DFT results

- SnSb (P6/mmm), superlattice with 3/3 periodicity: PBEsol D(E) averaged from about 0.4 eV below to about 0.4 eV above EF 0.534 states/eV per atom
- Al2AsP (Pmmn), 2 + 2 superlattice: SCAN D(E) averaged from about 0.4 eV below to about 0.4 eV above EF 0.280 states/eV per atom
- MoReS2Se2 (Cm): LDA D(E) averaged from about 0.4 eV below to about 0.4 eV above EF 0.395 states/eV per atom
- Pb4GeCSn2 (P-4m2), superlattice with 2/2 periodicity: LDA (remark: doubtful: it relaxed to a cell whose proportions differ from the given one's by over 8%) D(E) averaged from about 0.4 eV below to about 0.4 eV above EF 0.279 states/eV per atom
- AgPb (P4/nmm), 2 + 2 superlattice: PBEsol D(E) averaged from about 0.4 eV below to about 0.4 eV above EF 0.440 states/eV per atom, G_Hill 13.46 GPa, polycrystalline Young's modulus (Hill) 37.53 GPa, intraband plasma frequency ωp (isotropic average) 7.144 eV, Drude ħω_p (ab-plane component) 7.412 eV, Drude plasma energy ħω_p along the c axis 6.576 eV
- Fe2CoNiB4 (Pm), 1 + 1 superlattice: LDA D(E) averaged from about 0.4 eV below to about 0.4 eV above EF 0.602 states/eV per atom, spin polarization around the Fermi energy -37.90 %, largest local magnetic moment (spin contribution) 0.757 μB
- RuIr (P4/mmm), 1 + 1 superlattice: LDA D(E) averaged from about 0.4 eV below to about 0.4 eV above EF 0.888 states/eV per atom, intraband plasma frequency ωp (isotropic average) 10.22 eV, Drude ħω_p (ab-plane component) 10.31 eV, Drude plasma energy ħω_p along the c axis 10.04 eV, ⟨ρλ⟩ (orientational average) 3.861 10⁻¹⁶ Ω m², product of resistivity and electron mean free path in the ab plane 3.764 10⁻¹⁶ Ω m²
- HfZrTaNbSe8 (Pm), 2 + 2 superlattice: rev-vdW-DF2 D(E) averaged from about 0.4 eV below to about 0.4 eV above EF 0.436 states/eV per atom
- 1T-NiTe2 (P-3m1): PBEsol D(E) averaged from about 0.4 eV below to about 0.4 eV above EF 0.538 states/eV per atom
- GaSbAl2N2As2 (P3m1), 1 + 1 superlattice: SCAN D(E) averaged from about 0.4 eV below to about 0.4 eV above EF 0.119 states/eV per atom
- PdAgCo2 (P-6m2), superlattice with 1/1 periodicity: PBEsol D(E) averaged from about 0.4 eV below to about 0.4 eV above EF 1.132 states/eV per atom, spin polarization around the Fermi energy -72.73 %, largest local magnetic moment (spin contribution) 1.914 μB
- TaZrGe2Si2 (C2), superlattice with 1/1 periodicity: MS2 D(E) averaged from about 0.4 eV below to about 0.4 eV above EF 0.279 states/eV per atom
- ordered Hf0.5Zr0.5C (C2/m): r2SCAN+rVV10 D(E) averaged from about 0.4 eV below to about 0.4 eV above EF 0.133 states/eV per atom
- hP12-WB2: WC D(E) averaged from about 0.4 eV below to about 0.4 eV above EF 0.265 states/eV per atom
- orthorhombic PtGe: MS2 D(E) averaged from about 0.4 eV below to about 0.4 eV above EF 0.281 states/eV per atom
- Hf2CN (P4/mmm), superlattice with 1/1 periodicity: LDA D(E) averaged from about 0.4 eV below to about 0.4 eV above EF 0.221 states/eV per atom
- In2Al2P2BiSb (Pm), superlattice with 3/3 periodicity: PBE D(E) averaged from about 0.4 eV below to about 0.4 eV above EF 0.177 states/eV per atom
- Zr2CN (P4/nmm): LDA D(E) averaged from about 0.4 eV below to about 0.4 eV above EF 0.227 states/eV per atom
- ordered Zr0.5Ti0.5SeS (P-3m1), superlattice with 2/2 periodicity: LDA D(E) averaged from about 0.4 eV below to about 0.4 eV above EF 0.220 states/eV per atom, G_Hill 30.88 GPa, polycrystalline Young's modulus (Hill) 74.75 GPa, single-crystal elastic constant C11 135.6 GPa, single-crystal elastic constant C12 28.26 GPa, single-crystal elastic constant C13 11.83 GPa
- Hg2Nb3Zr3 (R32), superlattice with 1/1 periodicity: PBE (remark: doubtful) D(E) averaged from about 0.4 eV below to about 0.4 eV above EF 1.016 states/eV per atom
- PtTiSe2Te2 (P3m1), superlattice with 2/2 periodicity: PBEsol (remark: doubtful) D(E) averaged from about 0.4 eV below to about 0.4 eV above EF 0.408 states/eV per atom
- V2Ni (Fm-3m): PBEsol D(E) averaged from about 0.4 eV below to about 0.4 eV above EF 1.717 states/eV per atom
- rock-salt HfN (Fm-3m): r2SCAN D(E) averaged from about 0.4 eV below to about 0.4 eV above EF 0.288 states/eV per atom
- Cu2NiCoTi4 (P4mm), superlattice with 1/1 periodicity: BLYP D(E) averaged from about 0.4 eV below to about 0.4 eV above EF 0.947 states/eV per atom, spin polarization around the Fermi energy -16.38 %, largest local magnetic moment (spin contribution) 0.980 μB
- TiSiS4 (Cmmm): PW91 D(E) averaged from about 0.4 eV below to about 0.4 eV above EF 0.177 states/eV per atom
- VTa (Cmmm), superlattice with 1/1 periodicity: PBE D(E) averaged from about 0.4 eV below to about 0.4 eV above EF 1.547 states/eV per atom, intraband plasma frequency ωp (isotropic average) 7.558 eV, ⟨ρλ⟩ (orientational average) 4.106 10⁻¹⁶ Ω m²
- Cu4Ag2PtNi (P4/mmm), superlattice with 1/1 periodicity: PBE D(E) averaged from about 0.4 eV below to about 0.4 eV above EF 0.402 states/eV per atom
- ordered Ba0.5Sr0.5PtAs (P-3m1): SCAN D(E) averaged from about 0.4 eV below to about 0.4 eV above EF 0.539 states/eV per atom
- Cu3TeSe (Pm), superlattice with 2/2 periodicity: PBE D(E) averaged from about 0.4 eV below to about 0.4 eV above EF 0.424 states/eV per atom
- TaInS2 (P-6m2): revPBE D(E) averaged from about 0.4 eV below to about 0.4 eV above EF 0.398 states/eV per atom
- Ta2SiGe (Pmm2): PBEsol D(E) averaged from about 0.4 eV below to about 0.4 eV above EF 0.404 states/eV per atom
- NiPtFeMn (R3m): PBEsol (remark: not the ground state; doubtful: the average over energy may be far from the value at the Fermi level itself, and can even change the other way) D(E) averaged from about 0.4 eV below to about 0.4 eV above EF 1.117 states/eV per atom